Pt₃SSe₂Te₃ in Cm, #8; r²SCAN+rVV10; formation energy -0.42 eV atom⁻¹
HfNb₂Sn₂Zr(100) surface in I4mm, #107, 4.0 Å thick layer; HSE; workfunction 4.01 eV
Co₂Ga₃La₃ in C2/m, #12; GGA-PBEsol; min. optical phonon freq. at Γ (imag. as negative) 13.83 cm-1
CoNiPt₂ in I4/mmm, #139; GGA-PBEsol; formation energy -0.08 eV atom⁻¹
Cd₂Hg₂S₃Te in Pm, #6, neutral Hg-on-Te antisite defect (HgTe), 32-atom host supercell, chemical potentials taken from the elemental phases; r²SCAN; E_f 1.16 eV
enargite-type Cu₃S₄Sb; GGA-PBEsol; near-Fermi-level density of states (DOS, window half-width ≈ 0.4 eV) 0.333 states/eV per atom
CHfNZr(112̄0) surface in P3m1, #156, 6.4 Å thick layer; r²SCAN; mean nearest-neighbor separation 2.144 Å; slab thickness d between the centres of the outermost atoms 4.842 Å; minimum atomic pair distance r_min 2.043 Å
BiIn₁₀Sn₄ in I4/m, #87, Ag-for-In substitution (AgIn) (8-fold site), 1/20 substitution; LDA (remark: doubtful: it includes the strain energy of another functional's geometry); substitution energy E_sub 0.31 eV
CoGeSc in P6̄2m, #189; r²SCAN; average volume per atom 15.1 Å³ per atom
VMo in Pmmn, Ta substituting for V (next to 8 Mo and 6 V), 25% Ta; HSE; near-Fermi-level density of states (DOS, window half-width ≈ 0.4 eV) 0.626 states/eV per atom
2H-BaNiO₃, Sc-for-Ba substitution (ScBa), 1/6 substitution; GGA-PBEsol; net spin magnetic moment per cell 1 μB; maximum atom-resolved spin moment 0.685 μB
Pt₅W(010) surface in Cmmm, #65, 11.7 Å thick layer; r²SCAN; workfunction 5.09 eV
SSc₅Se₄Si in C2/m, #12; GGA-PBEsol; average volume per atom 20.8 Å³ per atom
In₇Te₁₀ in R32, #155, Mg-for-Te substitution (MgTe) (site 5 of 5), 1/20 substitution; sX-LDA (remark: doubtful: a label or description may not fit the structure that was computed); theoretical maximum gap around the Fermi energy 0.653 eV; theoretical energy gap between occupied and unoccupied states 0.653 eV
MoNbSe₂Te₂ in P6̄m2, #187, Ta-for-Nb substitution (TaNb), 1/4 substitution; rev-vdW-DF2 (remark: doubtful: the cells may differ in a second way, such as a distortion that only some of them made, so their differences needn't come from the stated change); near-Fermi-level density of states (DOS, window half-width ≈ 0.4 eV) 0.593 states/eV per atom
SSe₂SiSn₂Te in Cm, #8; GGA-PBEsol; hole effective mass (harmonic mean over directions) 0.195 m_e
Ge in P4₃2₁2, #96, substitutional Mg atom (MgGe) (site 1 of 2), 1/48 substitution; r²SCAN+SOC (remark: doubtful: it includes the strain energy of another functional's geometry); substitution energy E_sub 1.38 eV
Cu₇Zn₂ in P6̄2m, #189, neutral Zn-on-Cu antisite defect (ZnCu) (13-fold site), 27 atoms/cell; r²SCAN; near-Fermi-level density of states (DOS, window half-width ≈ 0.4 eV) 0.279 states/eV per atom
Cs₂F₆TlV, (110) film, roughly 13 angstroms thick; HSE (remark: doubtful); conduction band minimum below the vacuum level 2.57 eV
HgO₂Sr, (11-20) film, thickness ≈ 12 Å, Cd substituted for the outermost Hg; PBEsol+D3(BJ); IP 4.50 eV
Ag₂In₂S₃Te in C2, #5, P-for-S substitution (PS) (site 2 of 2), 1/12 substitution; HSE; theoretical maximum gap around the Fermi energy 0.754 eV; theoretical energy gap between occupied and unoccupied states 0.754 eV; net spin magnetic moment per cell 1 μB; maximum atom-resolved spin moment 0.350 μB
KNa4I5 in Immm, (100) surface, 9.2 Å film; HSE; theoretical minimum direct band gap 4.216 eV
Ta4WCr in P4/mmm, (110) surface, 6.7 Å film; r²SCAN; mean nearest-neighbor separation 2.664 Å; slab thickness d between the centres of the outermost atoms 4.468 Å; minimum atomic pair distance r_min 2.583 Å
MoTaW, (100) film, thickness ≈ 13 Å, Co substituted for the outermost Mo; HSEsol+SOC; theoretical electronic band gap 0.00 eV
Ca2LuSbO6 in R-3, (11-20) surface, 5.7 Å film; r²SCAN; IP 5.62 eV
Pd8InAl2 in C2/m, (100) surface, 6.4 Å film; r²SCAN+D3(BJ); near-Fermi-level density of states (DOS, window half-width ≈ 0.2 eV) 0.448 states/eV per atom
PdTa in P4/nmm, #129, Mo-for-Ta substitution (MoTa), 1/16 substitution; r²SCAN+SOC (remark: doubtful: it includes the strain energy of another functional's geometry); substitution energy E_sub 1.10 eV
Cl₄Cs₂I₂Te in I4/mmm, #139; PET-OMat-S (machine-learned potential); average volume per atom 40.5 Å³ per atom
SrLa5In4 in P4/mmm, (110) surface, 11.0 Å film; GGA-PBEsol; workfunction 2.98 eV
β-Cr2N in P-31m, (10-10) surface, 8.2 Å film; HSE12s (remark: doubtful: the cells may be in different spin or electronic states, so their differences needn't come from the stated change); near-Fermi-level density of states (DOS, window half-width ≈ 0.2 eV) 0.370 states/eV per atom
pseudobrookite O₅Sc₂Ti(001) surface, 10.0 Å thick layer; r²SCAN; conduction band minimum below the vacuum level 3.79 eV
Sr3CaAl4O10 in P1; HSE; theoretical electronic band gap 4.93 eV